Compound  Case  Functional  Remark  C_Q (e²qQ/h) of ¹⁷O [MHz]
InGaZnO₄ in the amorphous state  O atom (bonded to 2 In and 1 Zn; 2.48 Å from the defect) at an O vacancy holding two H (charge +2; as one H on metal and a hydroxyl; the missing O was bonded to 2 In and 1 Ga; nearest metals Ga at 1.8 Å, In at 2.1 Å, In at 3.0 Å, Ga at 3.7 Å and Ga at 3.7 Å)  LAK on r2SCAN geometries  such values missed their lab check; a learned potential made the glass  3.58